Calculated properties

GGA-PBEsol gives Ti2NAs in R3m, #160 a Debye temperature from elastic constants of 643.4 K. r2SCAN+D3(BJ) gives AsPO2F6 in P-1, #2 (at 2 GPa) a first-shell F bond distance (max.) of 1.729 angstrom and a relative volume change of -8.899 %. HSEsol predicts that BaAgSn in P4/nmm, #129 has a density of states within about 0.2 eV of the Fermi energy of 0.622 states/eV per atom. r2SCAN+SOC predicts that Ta3RuCN3 in Pm (remark: doubtful: it includes the strain energy of another functional's geometry) has a ΔHf of -0.75 eV per atom.